First-principles data

Crystal	Symmetry	Case	Theory	Remark	Result
free-standing h-BN monolayer with one B vacancy and one P atom on its surface	-	at the transition state for permeation	r2SCAN+rVV10	-	total spin moment M<sub>s</sub> 0.00 Bohr magnetons
gas-phase dissociation Al(MeCp)Me2⁻ (rearranged) → AlMe2 + MeCp⁻	-	-	ωB97M-V//ωB97X-D3(BJ)	not checked against measurements; the ion is at best metastable	energy of dissociation at 0 K 1.68 eV
LaMgSi<sub>2</sub>	I4<sub>1</sub>/amd	r2SCAN-relaxed structure	r2SCAN with spin–orbit coupling + Boltzmann transport with a constant mean free path	the same calculation in r2SCAN missed its lab check; so anisotropic that a polycrystal's value can lie far from the mean	apparent carrier density 1/(e·abs(⟨R<sub>H</sub>⟩)) at 295 K 2.34 ×10²² cm⁻³; Hall mobility per nm of mean free path at 295 K 0.802 cm²/(V s)
a free-standing (010) film of 6 cation layers cut from monoclinic (P21/c) ZrO2	-	with 1 × (O added as a peroxide) on each face per 27 Å² cell	r2SCAN on r2SCAN+rVV10 geometries	not checked against measurements	surface energy (mean of both faces, relative to the crystal and free O2 at 0 K) 1.35 J/m²; E<sub>form</sub> from bulk monoclinic P21/c and free molecular O<sub>2</sub> at 0 K 376.1 meV per cation; peroxide formation energy per added O, referenced to the clean slab and O<sub>2</sub> (negative = exothermic) -0.065 eV; magnitude of the vacuum potential step across the slab 0.00 eV
fcc Au Σ13(431)[-111] STGB	-	-	RPBE	the same calculation in r2SCAN missed its lab check; may depend on the cell's size	grain-boundary energy, γ<sub>GB</sub> 0.343 J/m²
wurtzite AlN doped with 66.7% Ga on the cation sites	-	relaxed lattice parameters and positions (zero stress), one Ga<sub>32</sub>Al<sub>16</sub>N<sub>48</sub> SQS, no configurational averaging	DFT (LDA)	-	low-frequency dielectric constant for E ⊥ c, clamped cell 9.12; static relative permittivity ε<sub>r</sub> along c at constant strain 10.19
O-precovered Ru(0001) (0.25 ML, hcp sites, 2×2)	-	Cl atom (in ClGa; bonded to Ga) of reacted GaCl3 (split into ClGa (on Ru) and 2 × Cl (on Ru)), adsorbed at an areal density of 0.99/nm²	RPBE ΔSCF on r2SCAN+rVV10 geometries	its lab check passed, but had no case like this; other products may be lower	E<sub>B</sub>(Cl 2p3/2) (E<sub>F</sub> = 0, calibrated to one experimental line) 198.53 eV
an extra Al atom in amorphous CaMgSi2O6	-	charge 0, mean over cells	r2SCAN+rVV10 on r2SCAN geometries	not checked against measurements; a learned potential made the glass; charge or spin leaves the guest in some cells; a lower path may be missing	energy barrier to migrate 10 Å from the most stable site 3.86 eV
gaseous Ph	-	name: phenyl radical	r2SCAN-D4//ωB97X-D3(BJ)	this method's mean absolute error is over its lab check's limit	adiabatic electron affinity EA_ad 0.85 eV
reaction of VOCl<sub>3</sub> with SiH<sub>4</sub> to form VO(SiH<sub>3</sub>)Cl<sub>2</sub> and HCl in the gas phase	-	-	transition-state theory with Eckart tunneling on ωB97M-V//ωB97X-D3(BJ)	not checked against measurements	log10 of the bimolecular rate constant in cm³/(molecule·s) at 100 °C (high-pressure limit) -34.7; log10 of the bimolecular rate constant in cm³/(molecule·s) at 200 °C (high-pressure limit) -30.0; log10 of the bimolecular rate constant in cm³/(molecule·s) at 300 °C (high-pressure limit) -26.9; log10 of the bimolecular rate constant in cm³/(molecule·s) at 400 °C (high-pressure limit) -24.7
V_O defect in the interface region of a-SiO<sub>2</sub> on a-InGaZnO<sub>4</sub>, interface model 2	-	site in the amorphous InGaZnO<sub>4</sub> film, 3.2 Å off interface 1, bonds to 2 gallium and 1 zinc	DFT (r2SCAN)	one site in one model; one charge is only metastable; the glass itself may hold the carrier; a nearby site is lower; a lower state of another sort isn't counted; not converged with the cell's size; a lower structure may be missing; the same calculation in HSE06 missed its lab check	Fermi level above the amorphous InGaZnO<sub>4</sub> VBM at which charge states +2 and +1 have equal formation energy 1.61 eV
gas-phase reaction Ru(EtCp)(dmpd) → Ru(EtCp) + dmpd	-	dmpd: 2,4-dimethylpentadienyl	r2SCAN+rVV10//PBE0-D3(BJ)	not checked against measurements	enthalpy change for the reaction at 298 K 509.8 kJ mol⁻¹
amorphous Ga2O3	-	O atom (neighbours Ga at 1.86 Å (which has 5 O), Ga at 1.90 Å (5 O), Ga at 1.91 Å (4 O)), defect-free, quenched sample 1	r2SCAN ΔSCF	not checked against measurements; a learned potential made the glass	core-electron binding energy shift ΔCEBE of O 1s from the O mean in the defect-free film -0.10 eV
quartz (SiO<sub>2</sub>)	P3<sub>2</sub>21	Cr in an interstitial position (Cr<sub>i</sub>)	r2SCAN with HSE06 band edges	a lower state may be missing; an unsure finite-size correction; such peaks were too low in GaN	photoluminescence peak energy for radiative recombination of a conduction-band electron with the defect in charge state +2 2.76 eV
a-In–Ga–Zn–O with cation ratio In:Ga:Zn = 2:1:3	-	Zn atom (neighbours O at 1.87, 1.88 and 1.96 Å; nearest metal Ga at 2.96 Å; 2.08 Å from the defect) at an O vacancy (charge +1; the missing O was bonded to 2 In and 2 Zn; nearest metals In at 1.9 Å, Zn at 2.1 Å, In at 2.4 Å, Zn at 2.5 Å and Zn at 3.5 Å)	LAK on r2SCAN geometries	a learned potential made the glass; this form is never the stable one in HSE06	site-projected s spin magnetisation (PAW sphere) 0.005 electrons; on-site p spin magnetisation within the PAW radius 0.017 electrons; l = 2 spin population in the atom's PAW augmentation sphere 0.020 electrons
MoOCl<sub>4</sub>(ads) on CH<sub>3</sub>-precovered Mo(110) with a CH<sub>3</sub> areal density of 7.1 × 10^14 cm⁻²	-	1.12 nm² of surface per periodic cell	rev-vdW-DF2	the layer rearranges into a higher form than its reference, and a lower one may exist	total net Bader charge summed over the adsorbate atoms -2.01 e; adsorbate-induced work function change 1.32 eV; harmonic ν<sub>max</sub> of the adsorbate 524 cm⁻¹
Si(100)-(2×1) surface with one OH and one H per dimer and all OH groups aligned on one side of the row	-	reaction Si-H* + Ru(EtCp)2 → Si-Ru(EtCp)* + EtCpH (Ru(EtCp)2 = bis(ethylcyclopentadienyl)ruthenium) at a full inhibitor layer of (dimethylamino)trimethylsilane (bound by SiMe3(NMe2) + H* → SiC3H9* + C2H7N; 3.4 per nm²), less one molecule per cell,, cell footprint 1.18 nm²	r2SCAN+rVV10	-	reacting H···C separation at the transition state 1.54 Å; reacting Ru···Si separation at the transition state 2.60 Å; reacting Si···H separation at the transition state 3.25 Å; smallest of 5 reacting Ru–C interatomic distances at the saddle point 2.09 Å; d(Ru–C)_TS, longest of 5 reacting pairs 2.97 Å
1T-HfS<sub>2</sub>	-	B on the Hf site (B<sub>Hf</sub>)	DD-RSH-CAM	this method missed its lab check	highest stable defect charge state 1 e; lowest stable charge state -1 e
a-In–Ga–Zn–O with cation ratio In:Ga:Zn = 2:2:1	-	O atom (bonded to 3 In; 3.28 Å from the defect) at interstitial H (charge +1; as a hydroxyl; nearest metals In at 2.3 Å, In at 2.6 Å, In at 2.7 Å, In at 2.7 Å and Ga at 3.0 Å)	DFT (r2SCAN)	not checked against measurements; a learned potential made the glass; includes a lasting rearrangement of the glass; without the cell's charged background, about 0.2 eV higher per unit of positive charge; with the core hole its sign may differ	initial-state O 1s binding energy relative to the average for oxygen in the defect-free film -0.57 eV; O 1s binding energy shift without final-state effects, relative to the same atom in the absence of the defect 0.06 eV
BaGe3	P63/mmc	r2SCAN structure	hybrid DFT (HSE06)	-	Sharvin conductance per unit area through the (0001) plane 0.665 ×10¹⁵ S/m²; Sharvin conductance per unit area through the (10-10) plane 0.184 ×10¹⁵ S/m²; Sharvin conductance per unit area through the (11-20) plane 0.191 ×10¹⁵ S/m²; Sharvin conductance per unit area through the (10-11) plane 0.553 ×10¹⁵ S/m²
cubic AlP	-	Co on the Al site (Co<sub>Al</sub>), 1 × 10^20 defects per cm^3, each with charge -1 and 3 unpaired electrons, no phonon scattering by free carriers	PBEsol (partly with r2SCAN force constants) + T-matrix and Boltzmann transport	the same calculation in r2SCAN missed its lab check on dopants that give free carriers; the defect's scattering is probably a little low; leaves out scattering by the defect's spin or reorientation	reduction in lattice thermal conductivity at room temperature 28 %; 300 K thermal resistivity rise due to defects 4.8 m K/kW
gaseous TiH2Cl2	-	name: dichlorodihydridotitanium	ωB97M-V//ωB97X-D3(BJ)	-	H 1s character of the vertically ionized orbital 55 %; Ti 3d character of the vertically ionized orbital 40 %; root-mean-square radius of the orbital emptied on vertical ionisation 1.4 Å
a-In–Ga–Zn–O with cation ratio In:Ga:Zn = 4:1:1	-	In atom (bonded to 6 O; 3.23 Å from the defect) at an O vacancy holding one H (charge -1; as H on metal; the missing O was bonded to 4 In; nearest metals Ga at 1.7 Å, In at 1.7 Å, In at 1.8 Å, In at 3.2 Å and Zn at 3.6 Å)	LAK on r2SCAN geometries	such values missed their lab check, which had only other elements; a learned potential made the glass; it may ionize in a larger cell; metals trap two of the electrons, and in HSE06 such forms are almost never as stable as charge +1	¹¹⁵In quadrupole coupling C_Q (eQV_zz/h) -182 MHz
gaseous SiHF2Br	-	name: bromodifluorosilane	B2GP-PLYP-D3(BJ)//ωB97X-D3(BJ)	-	vertical ionisation energy (VIE) 11.68 eV; ionization energy (adiabatic) 11.11 eV